Pt6PbSb [P4/mmm] (-1.5% uniaxial strain along [110]) was studied in PET-OMat-S (machine-learned potential), where its elastic strain energy equals 0.959 meV/atom and its uniaxial normal stress (compression negative) equals -1.333 GPa. Within PBEsol, GeSi7 [Pmm2] is found to have a V/N of 20.4 Å³/atom. Within PBE0@PBE, berlinite (AlPO4) [P3_121] (-1.6% biaxial strain in the (0001) plane) is found to have a computed bandgap of 8.47 eV. In experiments on unstrained AlPO4 (phase not stated), the optical gap is 8.1 eV. Within CHGNet 0.3.0 (machine-learned potential), NaO4I [I41/a] (-2.4% uniaxial strain along [110]) is found to have a lowest zone-centre optic mode frequency (negative when imaginary) of 83.45 cm⁻¹. Within PBE, a sheet of WTe2 is found to have a lowest zone-centre optic mode frequency (negative when imaginary) of 120.6 cm⁻¹. Within LDA, TiTa [Cmmm] is found to have a V/N of 16.5 Å³/atom. beta-Si3N4 [P6_3/m] (-1.2% biaxial strain in the (0001) plane) was studied in WC, where its computed bandgap equals 4.00 eV. In experiments on unstrained Si3N4 (amorphous), the band gap is 5.0 eV (298 K). A sheet of BN was studied in HSE06@PBE, where its electron affinity equals 0.98 eV.